| Compound | Symmetry | System | Theory | Result | lab value |
|---|---|---|---|---|---|
| orthorhombic ScFe₃Pt₃P₄ | No. 38 | magnetic moments reversed on every other (001) plane | PBE | volumetric mass density 10.32 g/cc; average distance from each atom to its closest neighbor 2.307 angstrom | - |
| monoclinic Th₂FeS₅ | No. 15 | magnetic moments reversed on every other (001) plane | PBEsol | volumetric mass density 6.917 g/cc; average distance from each atom to its closest neighbor 2.568 angstrom | - |
| MgZrO3 | P4mm | - | LDA | volumetric mass density 4.025 g/cc; length of lattice vector c 4.383 angstrom | - |
| fcc iridium | No. 225 | - | PBEsol | volumetric mass density 22.67 g/cc; average distance from each atom to its closest neighbor 2.711 angstrom; lattice parameter a 3.833 angstrom; ⟨dNN⟩ (Ir site, 12-fold coordination) 2.711 angstrom | density = 22.5 g/cm³ (given as specific gravity), a = 3.839 Å (fcc, 293 K) |
| ScBN2 | P-6m2 | - | rev-vdW-DF2 | volumetric mass density 2.450 g/cc; average distance from each atom to its closest neighbor 1.831 angstrom; lattice parameter a 3.172 angstrom; length of lattice vector c 6.516 angstrom; ⟨dNN⟩ (Sc site, 3-fold coordination) 1.831 angstrom | - |
| cubic Cs₂LiSbI₆ | No. 225 | (001)-plane biaxial strain: -1.5% | PBEsol | volumetric mass density 4.782 g/cc; average distance from each atom to its closest neighbor 3.132 angstrom; minimum first-shell coordination distance d_min of Li 2.842 angstrom; maximum distance from Li to its first-shell neighbors 2.968 angstrom; lattice strain perpendicular to the (001) planes 1.046 % | - |
| orthorhombic Nb₂F | No. 69 | - | PBEsol | volumetric mass density 7.298 g/cc; average distance from each atom to its closest neighbor 2.075 angstrom; lattice parameter a 3.321 angstrom; b-axis lattice constant 4.277 angstrom; length of lattice vector c 13.12 angstrom; mean first-shell distance ⟨R⟩ for the Nb site 2.075 angstrom | - |
| hcp La | P63/mmc | - | PBEsol | volumetric mass density 6.669 g/cc; average distance from each atom to its closest neighbor 3.653 angstrom; lattice parameter a 3.661 angstrom; length of lattice vector c 5.959 angstrom; ⟨dNN⟩ (La site, 12-fold coordination) 3.657 angstrom | La (α, P63/mmc): density = 6.19 g/cm³ |
| cubic barium aluminum tantalate (Ba₂AlTaO₆) | No. 225 | - | PBEsol | volumetric mass density 7.681 g/cc; average distance from each atom to its closest neighbor 2.139 angstrom; lattice parameter a 7.939 angstrom; ⟨dNN⟩ (Al site, 6-fold coordination) 1.968 angstrom | - |
| tetragonal VTaNb₂N₄ | No. 123 | - | PBEsol | volumetric mass density 9.740 g/cc; average distance from each atom to its closest neighbor 2.105 angstrom; lattice parameter a 3.063 angstrom; length of lattice vector c 8.609 angstrom; ⟨dNN⟩ (V site, 6-fold coordination) 2.144 angstrom | - |
| orthorhombic YBi₂ | No. 64 | - | PBEsol | volumetric mass density 9.591 g/cc; average distance from each atom to its closest neighbor 3.139 angstrom; lattice parameter a 6.395 angstrom; b-axis lattice constant 6.275 angstrom; length of lattice vector c 17.50 angstrom; mean first-shell distance ⟨R⟩ for the Bi site 3.469 angstrom | - |
| YPtSb | F-43m | -1% biaxial strain in the (001) plane | PBEsol | volumetric mass density 9.790 g/cc; average distance from each atom to its closest neighbor 2.817 angstrom; minimum first-shell coordination distance d_min of Sb 2.817 angstrom; maximum distance from Sb to its first-shell neighbors 2.817 angstrom; lattice strain perpendicular to the (001) planes 0.869 % | - |
| hexagonal ZrTiSi₂ | No. 187 | - | PBE | volumetric mass density 4.511 g/cc; average distance from each atom to its closest neighbor 2.554 angstrom; lattice parameter a 3.934 angstrom; length of lattice vector c 5.364 angstrom; mean first-shell distance ⟨R⟩ for the Si site 2.468 angstrom | - |
| trigonal HfNbN₂ | No. 156 | - | PBE | volumetric mass density 8.837 g/cc; average distance from each atom to its closest neighbor 2.059 angstrom; lattice parameter a 3.320 angstrom; length of lattice vector c 5.895 angstrom | - |
| monoclinic IrPtNi₂Si₄ | No. 6 | - | PBEsol | volumetric mass density 9.645 g/cc; average distance from each atom to its closest neighbor 2.335 angstrom; lattice parameter a 5.236 angstrom; b-axis lattice constant 3.449 angstrom; length of lattice vector c 5.882 angstrom; conventional unit cell angle β 90.18 deg | - |
| ilmenite-type MgSnO3 | R-3 | - | PBEsol | volumetric mass density 5.588 g/cc; average distance from each atom to its closest neighbor 2.044 angstrom; lattice parameter a 5.280 angstrom; length of lattice vector c 14.11 angstrom; ⟨dNN⟩ (Mg site, 6-fold coordination) 2.128 angstrom | a = 5.234 Å (rhombohedral) |
| Hf2NSe | Pmm2 | - | PBE | volumetric mass density 11.68 g/cc; average distance from each atom to its closest neighbor 2.451 angstrom; lattice parameter a 3.186 angstrom; b-axis lattice constant 3.306 angstrom; length of lattice vector c 6.077 angstrom; ⟨dNN⟩ (Se site, 6-fold coordination) 2.703 angstrom | - |
| tetragonal Pb₅S₄Se | No. 119 | - | PBEsol | volumetric mass density 5.772 g/cc; average distance from each atom to its closest neighbor 2.843 angstrom; lattice parameter a 4.668 angstrom; length of lattice vector c 32.83 angstrom; ⟨dNN⟩ (Pb site, 4-fold coordination) 2.854 angstrom | - |
| orthorhombic CoNi₂RhAl₄ | No. 47 | - | PBEsol | volumetric mass density 6.647 g/cc; average distance from each atom to its closest neighbor 2.484 angstrom; lattice parameter a 2.892 angstrom; b-axis lattice constant 5.782 angstrom; length of lattice vector c 5.784 angstrom; ⟨dNN⟩ (Rh site, 8-fold coordination) 2.546 angstrom | - |
| hexagonal InB₃N₄ | No. 187 | - | rev-vdW-DF2 | volumetric mass density 3.490 g/cc; average distance from each atom to its closest neighbor 1.702 angstrom; lattice parameter a 2.947 angstrom; length of lattice vector c 12.86 angstrom; ⟨dNN⟩ (In site, 3-fold coordination) 1.702 angstrom | - |
| CoNi2TiAl4 | Pmmm | - | PBEsol | volumetric mass density 5.403 g/cc; average distance from each atom to its closest neighbor 2.500 angstrom; lattice parameter a 2.896 angstrom; b-axis lattice constant 5.862 angstrom; length of lattice vector c 6.012 angstrom; ⟨dNN⟩ (Ti site, 8-fold coordination) 2.656 angstrom | - |
| orthorhombic SnGe₂SiO₈ | No. 47 | - | r2SCAN | volumetric mass density 6.026 g/cc; average distance from each atom to its closest neighbor 1.863 angstrom; lattice parameter a 5.835 angstrom; b-axis lattice constant 6.232 angstrom; length of lattice vector c 6.367 angstrom | - |
| rhombohedral LaBi₂FeO₆ | No. 146 | - | PBEsol | volumetric mass density 8.012 g/cc; average distance from each atom to its closest neighbor 2.140 angstrom; lattice parameter a 5.910 angstrom; ⟨dNN⟩ (Bi site, 3-fold coordination) 2.308 angstrom | - |
| trigonal BaSr₂MgSn₂O₈ | No. 164 | - | PBE | volumetric mass density 5.248 g/cc; average distance from each atom to its closest neighbor 2.087 angstrom; lattice parameter a 5.879 angstrom; length of lattice vector c 7.424 angstrom; ⟨dNN⟩ (Sn site, 4-fold coordination) 1.960 angstrom | - |
| orthorhombic MoSnSe₄ | No. 74 | - | r2SCAN | volumetric mass density 5.696 g/cc; average distance from each atom to its closest neighbor 2.572 angstrom; lattice parameter a 6.898 angstrom; b-axis lattice constant 8.022 angstrom; length of lattice vector c 11.18 angstrom; ⟨dNN⟩ (Mo site, 6-fold coordination) 2.548 angstrom | - |
| tetragonal BaNbMnSb₂ | No. 119 | - | PBEsol | volumetric mass density 6.880 g/cc; average distance from each atom to its closest neighbor 2.880 angstrom; lattice parameter a 4.180 angstrom; length of lattice vector c 14.61 angstrom; ⟨dNN⟩ (Sb site, 4-fold coordination) 2.720 angstrom | - |
| trigonal Li₆In₅Al | No. 156 | - | PBE | volumetric mass density 4.534 g/cc; average distance from each atom to its closest neighbor 2.883 angstrom; lattice parameter a 4.815 angstrom; length of lattice vector c 11.72 angstrom; ⟨dNN⟩ (Al site, 8-fold coordination) 2.905 angstrom | - |
| rhombohedral zirconium carbide (ZrC) | No. 160 | - | PBEsol | volumetric mass density 5.369 g/cc; average distance from each atom to its closest neighbor 2.174 angstrom; lattice parameter a 3.619 angstrom; length of lattice vector c 59.12 angstrom; minimum distance from Zr to any other atom 2.144 angstrom | ZrC (fcc, Fm-3m): density = 6.7 g/cm³ |
| wurtzite boron antimonide | - | - | PBE | volumetric mass density 5.998 g/cc; average distance from each atom to its closest neighbor 2.280 angstrom; lattice parameter a 3.718 angstrom; length of lattice vector c 6.132 angstrom; ⟨dNN⟩ (B site, 4-fold coordination) 2.284 angstrom | - |
| orthorhombic Re₂MoO₉ | No. 65 | - | PBEsol | volumetric mass density 5.823 g/cc; average distance from each atom to its closest neighbor 1.870 angstrom; lattice parameter a 7.305 angstrom; b-axis lattice constant 12.74 angstrom; length of lattice vector c 3.752 angstrom; ⟨dNN⟩ (Re site, 6-fold coordination) 1.873 angstrom | - |
| hexagonal Y₄P₂O₃ | No. 187 | - | r2SCAN | volumetric mass density 4.688 g/cc; average distance from each atom to its closest neighbor 2.424 angstrom; lattice parameter a 7.175 angstrom; length of lattice vector c 3.700 angstrom; ⟨dNN⟩ (O site, 4-fold coordination) 2.379 angstrom | - |
| BeZn4S5 | I-4m2 | - | PBE | volumetric mass density 3.785 g/cc; average distance from each atom to its closest neighbor 2.292 angstrom; lattice parameter a 3.752 angstrom; length of lattice vector c 26.85 angstrom; ⟨dNN⟩ (S site, 4-fold coordination) 2.309 angstrom | - |